First-principles data

At the RPBE ΔSCF on r2SCAN+rVV10 geometries level, a surface W atom (bonded to H and 10 W, and to N and Zr of the adsorbate; level with the adsorbate-free surface's top heavy atom) beside reacted Zr(NMe2)4 (split into C8H23N4Zr (on W) and H (on W)) on bare W(110) slab (0.88 nm⁻² coverage) (remark: its lab check passed, but had no case like this; other products may be lower) shows a W 4f7/2 BE (vs. EF, one-point calibration to experiment) of 31.29 eV and a ΔBE(W 4f7/2) vs. the substrate peak of -0.10 eV.